[r²SCAN] CuAl2O4 (space group Fd-3m): Al–O nearest-neighbor distance = 1.91 Å, Cu–O nearest-neighbor distance = 1.95 Å
[r²SCAN] ZrCo2Si2 (space group I4/mmm, tetragonal): Co–Si nearest-neighbor distance = 2.22 Å, Zr–Si nearest-neighbor distance = 2.88 Å